Computed values

Q: What does HSE06 hybrid DFT give for a vacancy-ordered double perovskite Cs2HfBr6(111) slab [Fm-3m] (18.7 Å film)?
A: The computed band gap is 4.56 eV.

Q: What does PBEsol+SOC give for RbTmO2 [R-3m]?
A: The net magnetic moment is 0.46 μB/atom.